DFT results

When Pd4CuAu [P4/mmm] is calculated with r²SCAN, the absolute value of eQV_zz/h at the gold nucleus is 16.5 MHz and the highest pure quadrupole resonance frequency of gold is 8.24 MHz. When Ga₄InIrLa [P4/mmm] is calculated with r²SCAN, the absolute value of eQV_zz/h at the iridium nucleus is 33.0 MHz and the highest pure quadrupole resonance frequency of iridium is 16.5 MHz. We ran r²SCAN on GaIrLaN [P4/nmm] and found that its absolute value of eQV_zz/h at the iridium nucleus is 412 MHz and its highest pure quadrupole resonance frequency of iridium is 206 MHz. We ran r²SCAN on NiAuS2 [R-3m] and found that its absolute value of eQV_zz/h at the gold nucleus is 600 MHz and its highest pure quadrupole resonance frequency of gold is 300 MHz. We ran r²SCAN on Al₂PtIrLa [P4/nmm] and found that its absolute value of eQV_zz/h at the iridium nucleus is 547 MHz, its highest pure quadrupole resonance frequency of iridium is 274 MHz, its platinum electric field gradient (V_zz) is -5.54 ×10²¹ V/m² and its EFG asymmetry parameter η at the Pt site is 0.00. When Pt₃LaB [Imma] is calculated with r²SCAN, the absolute value of eQV_zz/h at the boron nucleus is 0.476 MHz and the highest pure quadrupole resonance frequency of boron is 0.238 MHz. We ran r²SCAN on IrRhCoNb [Pmmm] and found that its absolute value of eQV_zz/h at the iridium nucleus is 227 MHz and its highest pure quadrupole resonance frequency of iridium is 116 MHz. We ran r²SCAN on Ni₁₄VNb [P4/mmm] and found that its absolute value of eQV_zz/h at the vanadium nucleus is 0.201 MHz and its highest pure quadrupole resonance frequency of vanadium is 0.040 MHz. We ran r2SCAN+U on OsCoYb₂O₆ [P1̄] and found that its absolute value of eQV_zz/h at the osmium nucleus is 99.4 MHz and its highest pure quadrupole resonance frequency of osmium is 54.7 MHz. We ran r²SCAN on Sn₂AuPd [P3̄m1] and found that its absolute value of eQV_zz/h at the gold nucleus is 238 MHz and its highest pure quadrupole resonance frequency of gold is 119 MHz. When Ca6LaZn2 [C2/m] is calculated with r²SCAN, the absolute value of eQV_zz/h at the zinc nucleus is 4.80 MHz and the highest pure quadrupole resonance frequency of zinc is 1.39 MHz. When AuCsS [Cmcm] is calculated with r2SCAN+rVV10, the absolute value of eQV_zz/h at the gold nucleus is 743 MHz and the highest pure quadrupole resonance frequency of gold is 372 MHz. We ran r²SCAN on Ga₃Au₂La₂ [C2/m] and found that its absolute value of eQV_zz/h at the gold nucleus is 131 MHz and its highest pure quadrupole resonance frequency of gold is 69.5 MHz. We ran r²SCAN on In₃Ir₂Sr [Cmcm] and found that its absolute value of eQV_zz/h at the iridium nucleus is 316 MHz and its highest pure quadrupole resonance frequency of iridium is 159 MHz. We ran r²SCAN on CaAu4Al2 [I4/mmm] and found that its absolute value of eQV_zz/h at the gold nucleus is 214 MHz and its highest pure quadrupole resonance frequency of gold is 109 MHz. When Al₂Au₂Ba [C2/c] is calculated with r²SCAN, the absolute value of eQV_zz/h at the gold nucleus is 469 MHz and the highest pure quadrupole resonance frequency of gold is 244 MHz. We ran r²SCAN on IrRh₉Co₂ [P4/mmm] and found that its absolute value of eQV_zz/h at the iridium nucleus is 38.9 MHz and its highest pure quadrupole resonance frequency of iridium is 19.4 MHz. We ran r²SCAN on Zn₈Ir₄Sc [I4/mmm] and found that its absolute value of eQV_zz/h at the iridium nucleus is 542 MHz and its highest pure quadrupole resonance frequency of iridium is 271 MHz. We ran r²SCAN on IrNi₉Ti₂ [C2/m] and found that its absolute value of eQV_zz/h at the iridium nucleus is 218 MHz and its highest pure quadrupole resonance frequency of iridium is 110 MHz. When IrRhRuTi [Pmmm] is calculated with r²SCAN, the absolute value of eQV_zz/h at the iridium nucleus is 127 MHz and the highest pure quadrupole resonance frequency of iridium is 70.7 MHz. When Hg3HfTe2F6 [P-3m1] is calculated with r2SCAN+rVV10, the absolute value of eQV_zz/h at the hafnium nucleus is 704 MHz and the highest pure quadrupole resonance frequency of hafnium is 151 MHz. When AuBa₂Te₂F₂ [P4̄m2] is calculated with r2SCAN+rVV10, the absolute value of eQV_zz/h at the gold nucleus is 72.6 MHz and the highest pure quadrupole resonance frequency of gold is 36.3 MHz. When LaIrAuAl5 [Imm2] is calculated with r²SCAN, the absolute value of eQV_zz/h at the gold nucleus is 51.9 MHz and the highest pure quadrupole resonance frequency of gold is 26.2 MHz. We ran r²SCAN on GaIr₃La₂ [R3̄m] and found that its absolute value of eQV_zz/h at the iridium nucleus is 528 MHz and its highest pure quadrupole resonance frequency of iridium is 283 MHz.